First-principles data

Within PET-MAD-S 1.6 (machine-learned potential), trigonal VSiC2 (P3m1) is found to have a VRH shear modulus G of 106.8 GPa, a Young's modulus (Voigt–Reuss–Hill average) of 274.2 GPa, a c11 of 377.3 GPa, a c12 of 111.5 GPa, a c13 of 134.0 GPa and a c33 of 394.7 GPa.
Within PW91, tetragonal Zr2N (0 0 1) (P4_2/mnm) (8.2 Å film) is found to have a density of states N(E) averaged over approximately EF ± 0.2 eV of 0.877 states/eV per atom.
A neutral Ge vacancy (6-fold site) in Ge2SiN4 (R3m) (28-atom cell) was studied in DFT-PBE, where its average outward breathing displacement of the defect's nearest neighbours equals 0.121 Å and its maximum atomic displacement in the host lattice equals 0.157 Å.
monoclinic SnHfSe2Te2 (Pm) was studied in rev-vdW-DF2, where its density of states N(E) averaged over approximately EF ± 0.2 eV equals 0.282 states/eV per atom.
Within PET-OMAD-S (machine-learned potential), rhombohedral Ge3Si3N8 (R-3m) is found to have an atomic volume of 9 Å3/atom.
tetragonal Al4CuIr (1 0 0) (I422) (9.1 Å film) was studied in DFT (LDA), where its density of states N(E) averaged over approximately EF ± 0.2 eV equals 0.382 states/eV per atom.
Within DFT (r2SCAN), monoclinic MoTi5N6 (C2/m) is found to have a density of states N(E) averaged over approximately EF ± 0.4 eV of 0.432 states/eV per atom.
trigonal CSi5 (P3m1) was studied in rev-vdW-DF2, where its density of states N(E) averaged over approximately EF ± 0.4 eV equals 0.076 states/eV per atom.
Within DFT-PBEsol, hexagonal Au3Ag2Eu (P6/mmm) is found to have a mass per unit volume of 13.10 g/cm3, a nearest-neighbor distance averaged over all atoms of 2.847 Å, a length of lattice vector a of 5.535 Å, a c-axis lattice parameter of 4.581 Å, an average nearest-neighbor distance around Au (CN = 6) of 2.776 Å and an average nearest-neighbor distance around Ag (CN = 6) of 2.793 Å.
Within PET-OMat-S (machine-learned potential), Cl substituting for S in Mg2SSe (I-4m2) (1 in 8) is found to have a substitutional energy of 0.5 eV.
Within hybrid DFT (HSE06), orthorhombic RuSe2 (1 0 0) (Pnnm) (12.3 Å film) is found to have a work function of 5.1 eV.
Within WC, monoclinic NiPt3Fe2 (0 0 1) (P2/m) (6.6 Å film) is found to have a density of states N(E) averaged over approximately EF ± 0.2 eV of 1.134 states/eV per atom, a spin polarization P close to the Fermi level of -57.59 % and a largest local magnetic moment (spin contribution) of 3.143 μB.
Within DFT-PBEsol, HfZrTiGeO8 (P222) is found to have an atomic volume of 10 Å3/atom.
Within DFT-PBE, orthorhombic AlCsBr4 (0 0 1) (Pnma) (10.3 Å film) is found to have a valence band maximum below the vacuum level of 7.0 eV.
Within DFT-PBE, SnSi3Ge4 (P3m1) is found to have a density of states N(E) averaged over approximately EF ± 0.4 eV of 0.052 states/eV per atom.
When Ba0.5Sr0.5TiO3 (alloy, Pm-3m) is measured, the optical gap is 3.2 eV (film, spin-coated at 8000 rpm on Si, annealed at 850 C, Tauc plot from reflectance). Within GW (G0W0 from PBE), BaSrTi2O6 (Pmm2) is found to have a calculated bandgap of 3.5 eV.
tetragonal In5P4As (1 0 0) (I-4m2) (8.5 Å film) was studied in revPBE+D3(BJ) (remark: doubtful: it includes the strain energy of another functional's geometry), where its surface energy σ equals 0.8 J m-2.
trigonal HgCdSeTe (11-20) (P3m1) (9.1 Å film) was studied in DFT (r2SCAN), where its valence band maximum below the vacuum level equals 5.7 eV.
The (001) surface of epsilon-FeSi (P213) (6.6 Å film) was studied in DFT-PBEsol (remark: doubtful), where its work function equals 4.6 eV.
In replacing Si in tetragonal Rh2LiSi2 (P4/mbm) (1 in 12) was studied in DFT-PBE, where its substitutional energy equals 1.1 eV.
Within DFT (r2SCAN), monoclinic Al4GaAs5 (0 1 0) (Cm) (4.0 Å film) is found to have a surface energy σ of 0.7 J m-2.
hcp Rh (0001) (19.5 Å film) was studied in rSCAN (remark: doubtful: it includes the strain energy of another functional's geometry), where its surface energy σ equals 2.1 J m-2.
orthorhombic GaHf2Si (Pmn2_1) was studied in PET-OMat-S (machine-learned potential), where its VRH shear modulus G equals 81.09 GPa and its Young's modulus (Voigt–Reuss–Hill average) equals 202.6 GPa.
The (11-20) surface of InGaAs2 (P3m1) (6.2 Å film) was studied in DFT (r2SCAN), where its surface energy σ equals 0.6 J m-2.
Within r²SCAN+rVV10, a 2D form of monoclinic BiSbTe3 (P2_1/m) (2 layers) is found to have an electron affinity of 4.3 eV.
Te substituting for Br in a sheet of AuBr (12.5% Te) was studied in DFT-PBEsol (remark: doubtful), where its work function equals 5.2 eV.
As replacing Se in hexagonal SnSSe (P6_3mc) (under +0.75% of biaxial strain in the (0001) plane (on the ordered crystal's own axes), 1 in 8) was studied in r²SCAN+D3(BJ) (remark: doubtful: it includes the strain energy of another functional's geometry), where its substitutional energy equals 1.9 eV.
A 2D form of trigonal Sn3ZrSe8 (P-3m1) (2 layers) was studied in PBE+D3(BJ), where its valence band maximum below the vacuum level equals 6.0 eV.
cubic Mg2KCsF6 (Fm-3m) was studied in PET-MAD-S 1.6 (machine-learned potential), where its transverse acoustic velocity vT in polycrystalline form equals 3.424 km s⁻¹ and its Debye temperature ΘD from the average sound velocity equals 470.5 K.
Ga substituting for Sn (site 2 of 2) in Sn2SiGe3 (P3m1) (1 in 8) was studied in DFT-PBE, where its length of lattice vector a equals 4.204 Å, its c-axis lattice parameter equals 10.42 Å, its ⟨dNN⟩ (dopant site, 4-fold coordination) equals 2.528 Å and its atomic volume change ΔΩ/Ω0 equals -2.152 %.
Within DFT (LDA), a neutral vacancy on the W sublattice in orthorhombic WNbO4 (Cmmm) (24-atom cell) is found to have an average outward breathing displacement of the defect's nearest neighbours of 0.140 Å and a maximum atomic displacement in the host lattice of 0.260 Å.
Zr replacing Nb (site 3 of 3) in orthorhombic Nb3TaP4 (Pmm2) (under -1.2% of biaxial strain in the (010) plane ({100} on the underlying tetragonal axes), 1 in 12) was studied in DFT (r2SCAN) (remark: doubtful: the average over energy may be far from the value at the Fermi level itself, and can even change the other way), where its density of states N(E) averaged over approximately EF ± 0.4 eV equals 0.308 states/eV per atom.